cubic La3SiN (space group Pm-3m, No. 221) by r²SCAN -> crystallographic density D_x 6.04 g/cm³, E_hull (compound itself excluded from the hull) 46 meV per atom, atomisation energy per atom 5.19 eV/atom, DOS at the Fermi level 0.60 per eV per atom
TmNb3MoS8 (space group P63/mmc) by r²SCAN -> crystallographic density D_x 5.12 g/cm³, E_hull (compound itself excluded from the hull) -19 meV per atom
tetragonal BaCo2P4 (space group I4/mmm, No. 139) by r²SCAN -> crystallographic density D_x 5.22 g/cm³, atomisation energy per atom 4.26 eV/atom, DOS at the Fermi level 0.469 per eV per atom
triclinic Ba15GdMgSc15O40 (space group P1, No. 1) by r²SCAN -> crystallographic density D_x 5.30 g/cm³, E_hull (compound itself excluded from the hull) 40 meV per atom, atomisation energy per atom 6.32 eV/atom
monoclinic Sc11Te12Se6 (space group C2/m, No. 12) by r2SCAN+rVV10 -> crystallographic density D_x 5.09 g/cm³, atomisation energy per atom 4.65 eV/atom, DOS at the Fermi level 0.322 per eV per atom
Pr2O2Te (space group I4/mmm) by r²SCAN -> crystallographic density D_x 6.68 g/cm³, E_hull (compound itself excluded from the hull) -183 meV per atom
orthorhombic CoB (space group Pnma, No. 62) by r²SCAN -> crystallographic density D_x 7.67 g/cm³, E_hull (compound itself excluded from the hull) -126 meV per atom, atomisation energy per atom 5.72 eV/atom, DOS at the Fermi level 0.11 per eV per atom; vs lab value: density = 7.25 g/cm³ (orthorhombic)
Mg2Pd4InSn (space group R-3m) by r²SCAN -> crystallographic density D_x 8.82 g/cm³, E_hull (compound itself excluded from the hull) -3 meV per atom, atomisation energy per atom 3.87 eV/atom, DOS at the Fermi level 0.32 per eV per atom